formula & symmetry & method & real part of the dielectric function at 633 nm & imaginary dielectric function ε$_2$(633 nm) \\
\hline
Zr-Ti-Ga compound ZrTi$_2$Ga$_4$ & I4/mmm, No. 139 & r2SCAN & 3.8 & 19 \\
orthorhombic PrRu2Al10 & Cmcm & r2SCAN & 12 & 34 \\
Sr-Zn-Ga compound Sr$_4$ZnGa$_3$ & Imm2, No. 44 & r2SCAN & -1.9 & 14 \\
Sc-Zn compound Sc$_2$Zn$_{17}$ & R$\bar{3}$m, No. 166 & r2SCAN & 1.4 & 27 \\
V-Rh compound V$_3$Rh & Immm, No. 71 & r2SCAN & -9.0 & 32 \\
Ta-Nb-Zn compound TaNbZn & Cmmm, No. 65 & r2SCAN & 1.7 & 28 \\
GdMn$_2$Ge$_2$ (gadolinium manganese germanide) & I4/mmm, No. 139 & r2SCAN & 9.2 & 16 \\
Sr$_2$Ge$_2$Sb & P4/mbm, No. 127 & r2SCAN+rVV10 & -4.1 & 21 \\